RPBE gives H diffusion along the Σ3 (112)[1-10] symmetric tilt grain boundary in bcc Nb (remark: the same calculation in r2SCAN missed its lab check) a segregation energy relative to the most stable site in bulk Nb (negative = favourable) of 0.02 eV.